| Crystal | Symmetry | System | observed | Theory | Remark | Result |
|---|---|---|---|---|---|---|
| orthorhombic sodium hafnate | No. 62 | partner: Au(111), face: (0 1 1) | - | r2SCAN+rVV10 | - | work of adhesion to Au(111) by r2SCAN+rVV10 0.58 J/m²; wetting ratio with Au(111) by r2SCAN+rVV10 0.24; energy of the interface with Au(111) by r2SCAN+rVV10 1.29 J/m² |
| Cr(110) in contact with LiF(001) | - | - | - | r2SCAN+rVV10 with HSE06 band edges | - | electron barrier 5.87 eV |
| C2/m Ni3Sn4(100) on P3221 SiO2(10-10) | - | - | - | r2SCAN+rVV10 with HSE06 band edges | this method failed a lab check: a barrier's change between two metals on one substrate | electron barrier 3.96 eV; hole barrier 3.90 eV |
| orthorhombic Ag3Sn(001)/tetragonal Ca4Sb2O(001) | - | - | - | r2SCAN+rVV10 with HSE06 band edges | this method failed a lab check: a barrier's change between two metals on one substrate | electron barrier 0.741 eV; hole barrier 0.624 eV |
| body-centered cubic Na(100) deposited on tetragonal Zr9S2(001) | - | - | - | r2SCAN+rVV10 | - | work of separation 1.28 J/m²; shortest distance across 3.31 Å; contact potential -0.939 eV |
| hexagonal WS2(0001)/orthorhombic AlGaN2(100) [wurtzite (11-20)] heterointerface | - | - | - | r2SCAN+rVV10 with HSE06 band edges | - | valence offset (film less substrate) 1.42 eV; conduction offset (film less substrate) -1.46 eV |
| cubic ScPd3(111) deposited on rhombohedral Bi2Se3(0001) | - | - | - | r2SCAN+rVV10 | this method failed a lab check: work of separation | work of separation 1.29 J/m² |
| Bi(0001) on ZnO(11−20) (wurtzite structure) | - | - | - | r2SCAN+rVV10 with HSE06 band edges | - | electron barrier 0.195 eV |
| Pm-3m NiAl(111) on P4/mmm K2PdCl4(100) | - | - | - | r2SCAN+rVV10 | this method failed a lab check: work of separation | work of separation 0.732 J/m² |
| tetragonal SrAu2O4(110)/tetragonal CuGaSe2(110) heterointerface | - | - | - | r2SCAN+rVV10 with HSE06 band edges | - | valence offset (film less substrate) -1.48 eV; conduction offset (film less substrate) 0.282 eV |
| rock-salt NbN(100) deposited on cubic InSb(110) | - | - | - | r2SCAN+rVV10 | this method failed a lab check: work of separation | work of separation 1.02 J/m² |
| cubic ZnSe(110) deposited on orthorhombic inverse perovskite Sr3SiO(100) | - | - | - | r2SCAN+rVV10 | - | work of separation 1.36 J/m²; shortest distance across 2.21 Å; interface dipole 2.31 eV |
| TiGe2 on AlP(001) | - | - | - | r2SCAN with HSE06 band edges | this method failed a lab check: a barrier's change between two contacts on one III–V crystal; this method failed a lab check: a barrier's change between two nitrides or other such compounds on Si or Ge | electron barrier 0.441 eV; hole barrier 1.82 eV |
| body-centered cubic Mo(110) deposited on trigonal Si3N4(10-10) | - | - | - | r2SCAN+rVV10 | - | shortest distance across 2.13 Å; interface dipole -1.32 eV |
| Au in the Ni matrix (T = 800 K) | - | - | - | DFT (r2SCAN) | - | free energy of segregation to grain boundaries -0.580 eV; segregation energy at the deepest site -0.970 eV; volume added per dissolved atom 7.64 Å³ |
| hexagonal MoS2(0001) deposited on monoclinic AlWO4(20-1) | - | - | - | r2SCAN+rVV10 | - | work of separation 0.321 J/m²; shortest distance across 2.96 Å; interface dipole -0.126 eV |
| I41/amd Sn(110) on I4/mcm Ir3Si(110) | - | - | - | r2SCAN+rVV10 | - | work of separation 3.67 J/m²; shortest distance across 2.58 Å; contact potential -0.784 eV |
| P63/mmc TaS2(0001) on I41/a CaMoO4(101) | - | - | - | r2SCAN+rVV10 | this method failed a lab check: work of separation | work of separation 0.343 J/m² |
| Pd(111) in contact with KCl(001) | - | - | - | r2SCAN+rVV10 | - | spacing 2.72 Å |
| cubic BaZrO3(100)/cubic AlP(110) heterointerface | - | - | - | r2SCAN+rVV10 with HSE06 band edges | - | valence offset (film less substrate) -2.18 eV; conduction offset (film less substrate) 0.229 eV |
| orthorhombic dinickel silicide | - | - | formation enthalpy = -33.6 kcal/mol (298 K) | DFT (r2SCAN) | - | formation energy -0.53 eV/atom |
| tetragonal TiAlN2(110) [rock salt (100)] deposited on hexagonal BeO(10-10) | - | - | - | r2SCAN+rVV10 | this method failed a lab check: work of separation | work of separation 1.19 J/m² |
| F-43m GaP(111)B on P-6m2 GaSe(0001) | - | - | - | r2SCAN+rVV10 | - | work of separation 0.385 J/m²; shortest distance across 2.54 Å; interface dipole 0.851 eV |
| face-centered cubic Pt(111) deposited on cubic HfO2(111) | - | - | - | r2SCAN+rVV10 | - | shortest distance across 2.17 Å; interface dipole 0.516 eV |
| cubic BaSnO3(100)/cubic Ge(100) heterointerface | - | - | - | r2SCAN+rVV10 with HSE06 band edges | - | valence offset (film less substrate) -3.07 eV; conduction offset (film less substrate) -1.16 eV |
| tetragonal Sn(100) deposited on cubic ZrIr3(111) | - | - | - | r2SCAN+rVV10 | - | work of separation 2.86 J/m²; shortest distance across 2.62 Å; contact potential -0.637 eV |
| Al0.0625Ga0.9375N/In0.25Ga0.75N on GaN(10−10) | - | - | - | HSE06 + SOC | this method failed a lab check: barrier for holes | hole barrier from the first layer into the second -0.232 eV |
| hexagonal close-packed Lu(0001) deposited on 3C-Ag(111) | - | - | - | r2SCAN+rVV10 | - | work of separation 2.74 J/m²; shortest distance across 2.75 Å; contact potential -0.832 eV |
| amorphous Ta0.9La0.1O2.4 on 4H-SiC | - | - | - | dielectric-dependent PBE0 | a learned potential made the glass | computed insulator gap 5.57 eV |
| Hg in the Cu matrix (T = 550 K) | - | - | - | DFT (r2SCAN) | - | free energy of segregation to grain boundaries -0.535 eV; segregation energy at the deepest site -0.887 eV; volume added per dissolved atom 9.76 Å³ |
| face-centered cubic Pt(110) deposited on D0a Cu3Al(001), fit 4 | - | - | - | r2SCAN+rVV10 | - | work of separation 4.44 J/m²; shortest distance across 2.38 Å; contact potential 0.919 eV |
| hexagonal LaSeF(10-12)/rhombohedral Sb2Te3(0001) heterointerface, fit 2 | - | - | - | r2SCAN+rVV10 with HSE06 band edges | - | valence offset (film less substrate) -0.522 eV; conduction offset (film less substrate) 1.71 eV |